First-principles data

## Pb₂ZnPtO₆ (#146)
DFT (r2SCAN) results
formation energy from the elements: -1.05 eV per atom

## HgZn₂S₂Te (#119)
DFT (r2SCAN) results
formation energy from the elements: -0.57 eV per atom

## NbScPb₂O₆ (#12)
DFT (r2SCAN) results
formation energy from the elements: -2.56 eV per atom

## Ni₃CuRh₆Ru₆ (#42)
DFT (LDA) results
remark: doubtful: it includes the strain energy of another functional's geometry
formation energy from the elements: 0.10 eV per atom

## CoUSb (#216)
MACE-MPA-0 (machine-learned potential) results
formation energy from the elements: -0.35 eV per atom

## Au₂SrGeS₄ (#23)
DFT (PBEsol) results
formation energy from the elements: -0.70 eV per atom

## Sn₂Mg₃S₃Te₂ (#160)
PET-OMAD-S (machine-learned potential) results
formation energy from the elements: -0.83 eV per atom

## AgBiTe2 (P4/mmm)
hybrid DFT (HSE06) results
remark: doubtful: it includes the strain energy of another functional's geometry
formation energy from the elements: -0.09 eV per atom

## FeTlSi₃O₈ (#2)
PBE+U results
formation energy from the elements: -2.72 eV per atom

## Sn₃MoS₇Te (#156)
rev-vdW-DF2 results
formation energy from the elements: -0.42 eV per atom

## Nb2RhCu3Al2 (P3m1)
optPBE-vdW results
remark: doubtful: it includes the strain energy of another functional's geometry
formation energy from the elements: -0.22 eV per atom

## Cd₄FeHf (#216)
DFT (PBEsol) results
remark: not the ground state; doubtful
formation energy from the elements: 0.37 eV per atom

## GaIn₅As₄Sb₂ (#25)
PBEsol+D3(BJ) results
remark: doubtful: it includes the strain energy of another functional's geometry
formation energy from the elements: -0.07 eV per atom

## In₂PdNi (#47), Pmmm order
SevenNet-0 (machine-learned potential) results
formation energy from the elements: -0.31 eV per atom

## Au5Cu4Ge2Sb (P3m1)
DFT (LDA) results
remark: doubtful: it includes the strain energy of another functional's geometry
formation energy from the elements: 0.12 eV per atom

## NiVZr₂Ge₂ (#115)
hybrid DFT (HSE06) results
remark: doubtful: it includes the strain energy of another functional's geometry
formation energy from the elements: -0.75 eV per atom